First-principles data

ordered Hf₀.₁₂₅Ti₀.₁₂₅Zr₀.₇₅ [No. 65] by DFT-HSE06 → formation energy 0.17 eV per atom
Fe₅Ni [No. 123] by PET-OMat-S (machine-learned potential) (remark: not the ground state) → formation energy 0.05 eV per atom
In2BiSbTe4 [P2/m] by DFT-r2SCAN → formation energy -0.24 eV per atom
Y₆P₃TeSe₂ [No. 12] by DFT (LDA) (remark: doubtful: it includes the strain energy of another functional's geometry) → formation energy -1.79 eV per atom
H₂Pb₂SOI₂ [No. 8] by optPBE-vdW → formation energy -0.83 eV per atom
Al4CO4 [I-4] by DFT-r2SCAN → formation energy -2.45 eV per atom; vs experiment: Al4CO4 (phase not stated): formation enthalpy -557.8 kcal/mol, or -2.688 eV/atom (298 K, critically assessed value)
Nb₂RhSi₂ [No. 127] by DFT-r2SCAN → formation energy -0.73 eV per atom
Sr2LaRuO6 [P-1] by DFT-r2SCAN (remark: not the ground state) → formation energy -2.62 eV per atom
Y₄GaPS₂ [No. 10] by PET-OMat-S (machine-learned potential) → formation energy -1.58 eV per atom
Mg5CdSe6 [P31m] by PET-OMAD-S (machine-learned potential) → formation energy -1.11 eV per atom
InB₄NP₄ [No. 160] by r2SCAN+SOC → formation energy -0.37 eV per atom
Ti₄CrC₄ [No. 87] by DFT-r2SCAN → formation energy -0.84 eV per atom